DFT results

DFT-r2SCAN predicts that CoIrPt (space group I4mm) has an intensity reflection coefficient at 450 nm of 73 %, an intensity reflection coefficient at 550 nm of 73 %, an intensity reflection coefficient at 633 nm of 74 % and an intensity reflection coefficient at 650 nm of 74 %. DFT-r2SCAN predicts that FeNiPt$_4$ (space group Cmmm) has an imaginary part of the interband dielectric function at 3 eV of 13 and an imaginary part of the interband dielectric function at 5 eV of 6.1. DFT-r2SCAN gives ThIrGa (space group P-62m) a reflectance dip wavelength of 540 nm and a minimum reflectance of the dip of 46 %. r2SCAN shifted to the HSE06 gap predicts that SrZn(SO$_4$)$_2$ (space group R-3) has a refractive index for 589 nm light polarised normal to the c axis of 1.70 and a refractive index n$_c$ at 589 nm of 1.69. DFT-r2SCAN gives Sc$_2$MgCu$_2$Au$_2$Al (space group P-4m2) an imaginary part of the interband dielectric function at 3 eV of 9.0 and an imaginary part of the interband dielectric function at 5 eV of 8.8. r2SCAN shifted to the HSE06 gap predicts that Na$_3$AlO$_3$ (space group P2$_1$/c) has a n$_b$(589 nm) of 1.58, an index of refraction at 32° to the a-axis for a wavelength of 589 nm of 1.58 and a RI at 589 nm (28° from the c axis) of 1.59. r2SCAN+U shifted to the HSE06 gap predicts that K2AgFeF6 (space group R-3) has a lowest photon energy with direct absorption coefficient α$_{dir}$ ≥ 1 μm⁻¹ of 3.73 eV, a calculated optical absorption onset relative to E$_g$ of 0.19 eV, a lowest photon energy with direct absorption coefficient α$_{dir}$ ≥ 10 μm⁻¹ of 3.92 eV, an α$_{dir}$(589 nm) of 0.00 per μm and an ideal solar conversion efficiency of a 0.5 micron thick PV cell without phonon-assisted absorption of 0.5 %. DFT-r2SCAN predicts that Sc$_4$MgPd$_2$Zn (space group R-3m) has a width of the photon-energy range with hyperbolic dispersion of 0.00 eV and an average interband dielectric loss factor ε″ over the 800–2500 nm band of 28. DFT-r2SCAN predicts that CaLaCuS$_3$ (space group Pnma) has a hole effective mass along [010] of 2.4 mₑ, a m$_h$* along a of 5.1 mₑ and a m*$_h$,∥c of 6.7 mₑ. DFT-r2SCAN gives VCr$_5$Mn$_6$ (space group Cmmm) a principal EFG component V$_{zz}$ at the V site of -0.25 ×10²¹ V/m², a V-site field-gradient asymmetry parameter of 0.56, a magnitude of the V quadrupole coupling constant of 0.317 MHz and a highest ν$_{NQR}$(V) of 0.066 MHz. DFT-HSE06 predicts that La$_3$As$_2$O$_7$Br (space group P4$_2$/mnm) has a calculated lowest direct bandgap of 4.26 eV and a bandgap calculated with spin–orbit coupling (SOC) of 4.27 eV. r2SCAN+rVV10 predicts that Fr$_2$MnTe$_2$S$_6$ (space group P-3c1) has a distance to the convex hull of 9 meV/atom, a density of 4.63 g/cm3 and a ΔE$_f$ with SOC of -0.684 eV atom⁻¹. DFT-r2SCAN predicts that Pd$_2$Zn$_6$Al (space group C2/m) has a Pd 4d PDOS at E$_F$ (states/eV/Pd atom) of 0.22, a Zn 3d PDOS at E$_F$ (states/eV/Zn atom) of 0.007 and an Al 3p PDOS at E$_F$ (states/eV/Al atom) of 0.56. DFT-HSE06 predicts that K$_3$NiO$_2$ (space group P4$_2$/mnm) has a calculated band gap of 2.68 eV. DFT-r2SCAN predicts that Zr$_2$CoZn$_{16}$ (space group R3m) has a net magnetization of 0.064 T and a Fermi-level spin polarization of -1 %. DFT-HSE06 predicts that Ra$_2$FePaO$_6$ (space group Fm-3m) has a calculated band gap of 3.51 eV.